DFT results

4H-SiC (space group P63mc), F on C's site, 4H polytype, charge +2, spin 1/2, on the quasi-cubic site of C, about Cs symmetry by DD-PBE0 on HSE06 geometries (remark: this charge is never the stable one) -> combined contribution of all carbon atoms to the net spin magnetisation 0.20 electrons, combined contribution of all fluorine atoms to the net spin magnetisation 0.12 electrons, combined contribution of all silicon atoms to the net spin magnetisation 0.68 electrons